Simulation summary

ScSbO4 (P21/c) by r²SCAN+D3(BJ) (remark: without LO-TO splitting) → highest phonon wavenumber at q = 0 (without LO–TO splitting) 786 1/cm
CuIn2 intermetallic (Fm-3m, cubic) by r²SCAN (remark: without LO-TO splitting) → highest phonon wavenumber at q = 0 (without LO–TO splitting) 156 1/cm
Mn2AlPb intermetallic (I4mm, tetragonal) by PBEsol (remark: doubtful: differences from other cells or methods may come from unequal k-meshes, smearings or other settings; without LO-TO splitting) → highest phonon wavenumber at q = 0 (without LO–TO splitting) 380 1/cm
lutetium copper oxide Lu3CuO6 (P-1, triclinic), uniaxial strain ε = +1% along [100] by HSE06 (remark: without LO-TO splitting) → highest phonon wavenumber at q = 0 (without LO–TO splitting) 655 1/cm
Cd6SeS3Te2 (C2, monoclinic), applied [100]–[010] shear of +2.4% by PET-OMAD-S+D3(BJ) (machine-learned potential) (remark: without LO-TO splitting) → highest phonon wavenumber at q = 0 (without LO–TO splitting) 284 1/cm
magnesium mercury beryllium sulfide MgHgBeS3 (Imm2, orthorhombic), under biaxial strain of -4.5% in the (001) plane by r²SCAN (remark: without LO-TO splitting) → highest phonon wavenumber at q = 0 (without LO–TO splitting) 573 1/cm
Mg3Cu2In intermetallic (P4/mmm, tetragonal), same cell size and shape as Mg3Au2In by PBEsol (remark: without LO-TO splitting) → highest phonon wavenumber at q = 0 (without LO–TO splitting) 267 1/cm
magnesium tin bromide MgSnBr6 (R-3, rhombohedral), +3% equibiaxial strain in (0001), other strain components zero by PBEsol (remark: without LO-TO splitting) → highest phonon wavenumber at q = 0 (without LO–TO splitting) 216 1/cm